DFT results

Q: What does DFT (r2SCAN) give for PdAuSn8 (C222) (uniaxial strain ε = +1.6% along [010])?
A: The volume is 24.9 Å^3/atom.

Task: estimate the LDA (VWN) result for InSbSe2Te (R3m) (ε_biax = +2% in the (0001) plane).
Answer: calculated electronic band gap 0.15 eV